First-principles data

[DSH] TlOBr [Pmmn]: calculated Eg^dir = 2.299 eV